{"compound": "Si2Sb3", "space_group": "C2/c", "method": "r2SCAN+rVV10", "mass density [g/cm^3]": 5.18, "decomposition energy ΔE_d (compound minus competing phases) [meV/atom]": 48, "cohesive energy [eV/atom]": 3.56, "N(E_F) [per eV per atom]": 0.06}
{"compound": "Co3ZrO5", "space_group": "P21/c", "method": "r2SCAN+U", "atomic volume [Å³ per atom]": 10.9}
{"compound": "BiPaHfO6", "space_group": "C2/m", "method": "DFT (r2SCAN)", "atomic volume [Å³ per atom]": 12.8}
{"compound": "Sc4BN5", "space_group": "Cc", "method": "DFT (r2SCAN)", "mass density [g/cm^3]": 4.00, "decomposition energy ΔE_d (compound minus competing phases) [meV/atom]": 40, "cohesive energy [eV/atom]": 6.60}
{"compound": "BaHgSnTe4", "space_group": "Ama2", "method": "r2SCAN+rVV10", "atomic volume [Å³ per atom]": 38.2}
{"compound": "GaGeRuO6", "space_group": "P42nm", "method": "DFT (r2SCAN)", "atomic volume [Å³ per atom]": 10.0}
{"compound": "Ba5CuC2O2", "space_group": "C2/m", "method": "DFT (r2SCAN)", "remark": "the magnetic order is undecided", "net magnetic moment μ [μ_B/atom]": 0.02}
{"compound": "MgNi3P2", "space_group": "Amm2", "method": "DFT (r2SCAN)", "G [GPa]": 47, "modulus of elasticity in tension [GPa]": 127}
{"compound": "CuBe4O5", "space_group": "P42/mmc", "method": "r2SCAN+U", "net magnetic moment μ [μ_B/atom]": 0.00}
{"compound": "W4Si(110)", "space_group": "I4/m", "method": "DFT (r2SCAN)", "specific surface energy [J m⁻²]": 2.86}
{"compound": "BaPd3Si5", "space_group": "P2_1/m", "method": "DFT (r2SCAN)", "mass density [g/cm^3]": 5.69, "decomposition energy ΔE_d (compound minus competing phases) [meV/atom]": 42, "cohesive energy [eV/atom]": 4.69, "N(E_F) [per eV per atom]": 0.24}
{"compound": "Ag3VO4", "space_group": "Pmn21", "method": "DD-r2SCANH with spin-orbit coupling", "DD-r2SCANH minimum direct gap minus fundamental gap [eV]": 0.04}
{"compound": "FeIrGa", "space_group": "Imm2", "method": "DFT (r2SCAN)", "r2SCAN saturation magnetization μ_0M_s [T]": 0.98}
{"compound": "CoWBO6", "space_group": "Pna2_1", "method": "r2SCAN+U", "formation enthalpy [eV/atom]": -1.88}
{"compound": "SiTe2 (silicon ditelluride)", "space_group": "P-3m1", "method": "hybrid DFT (HSE06)", "calculated E_gap [eV]": 0.00}
{"compound": "Mg2MoO5", "space_group": "C2/c", "method": "DFT (r2SCAN)", "formation enthalpy [eV/atom]": -2.57}
{"compound": "Ti4NbMoAl2", "space_group": "Amm2", "method": "DFT (r2SCAN)", "mass density [g/cm^3]": 5.52, "decomposition energy ΔE_d (compound minus competing phases) [meV/atom]": 11, "cohesive energy [eV/atom]": 5.07, "N(E_F) [per eV per atom]": 0.86}
{"compound": "SrSO4 (strontium sulfate)", "space_group": "Pbcn", "experimental value": "SrSO4 (celestite, Pnma): density 3.972 g/cm³ (X-ray density)", "method": "DFT (r2SCAN)", "mass density [g/cm^3]": 3.77, "cohesive energy [eV/atom]": 5.09}
{"compound": "Ba2Nd2Cu2Ti2O11", "space_group": "P4/mmm", "method": "hybrid DFT (HSE06)", "remark": "4f levels left out", "calculated E_gap [eV]": 2.70}
{"compound": "CoZn2In", "space_group": "P4_2/mnm", "method": "DFT (r2SCAN)", "net magnetic moment μ [μ_B/atom]": 0.25}
{"compound": "Ta2Se5", "space_group": "R-3m", "method": "r2SCAN+rVV10", "formation enthalpy [eV/atom]": -0.59}
{"compound": "Sr2Bi2O7", "space_group": "Imma", "method": "DFT (r2SCAN)", "formation enthalpy [eV/atom]": -1.87}
{"compound": "Li7O3", "space_group": "R-3m", "method": "DFT (r2SCAN)", "atomic volume [Å³ per atom]": 9.1}
{"compound": "AlMo4N8", "space_group": "P-1", "system": "spin-paired calculation", "method": "DFT (r2SCAN)", "calculated E_gap [eV]": 0.41}